{"compound": "BaRhSO6", "space_group": "P312, #149", "system": "[0001], [11-20] shear strain component = +2.25%", "method": "AM05", "magnetic moment [μB/atom]": 0.02}
{"compound": "μ-phase Ta7Fe6", "method": "PBEsol", "magnetic moment [μB/atom]": 0.51}
{"compound": "MnRu2Li", "space_group": "R-3m, #166", "system": "pressurized to 9 GPa", "method": "PBEsol", "magnetic moment [μB/atom]": 0.00}
{"compound": "MnFe3PtNi", "space_group": "Pmm2, #25", "system": "pressurized to 2.5 GPa", "method": "r²SCAN", "magnetic moment [μB/atom]": 2.26}
{"compound": "Fe4Pt5Ni", "space_group": "P4/mmm, #123", "system": "pressurized to 3 GPa", "method": "optPBE-vdW", "magnetic moment [μB/atom]": 1.38}
{"compound": "Ce2FeGe4", "space_group": "Amm2, #38", "method": "PBEsol", "magnetic moment [μB/atom]": 0.13}
{"compound": "FeWS2Se2", "space_group": "C2/m, #12", "system": "lattice fixed to that of SnWS2Se2", "method": "r²SCAN", "magnetic moment [μB/atom]": 0.61}
{"compound": "Sc5Mn4Cu", "space_group": "P4/mmm", "method": "r²SCAN", "magnetic moment [μB/atom]": 1.09}
{"compound": "ErAgTe2", "space_group": "P-42_1m, #113", "method": "mBEEF", "remark": "doubtful: the run may have ended in a false, metastable or unconverged electronic or spin state", "magnetic moment [μB/atom]": 0.73}
{"compound": "Mn3GeSn2", "space_group": "P6/mmm, #191", "system": "ferromagnetic", "method": "optB88-vdW", "magnetic moment [μB/atom]": 1.13}
{"compound": "LiCoCl3", "space_group": "Cmc2_1, #36", "system": "ferromagnetic", "method": "rev-vdW-DF2", "magnetic moment [μB/atom]": 0.60}
{"compound": "CoPt3Ni4", "space_group": "Imm2", "system": "+2% biaxial strain in the (100) plane, other dimensions held", "method": "r²SCAN", "magnetic moment [μB/atom]": 0.82}
{"compound": "CrAu6In", "space_group": "P4/mmm", "system": "spins alternating (110) planes", "method": "PBEsol", "magnetic moment [μB/atom]": 0.00}
{"compound": "CrGeO4", "space_group": "P-42_1m, #113", "system": "lattice fixed to that of MoGeO4", "method": "TASK", "magnetic moment [μB/atom]": 0.33}
{"compound": "DyPd2Pb", "space_group": "Fm-3m", "method": "HISS", "magnetic moment [μB/atom]": 1.25}
{"compound": "Mo2RuNiSi2", "space_group": "F-43m, #216", "method": "optPBE-vdW", "magnetic moment [μB/atom]": 0.13}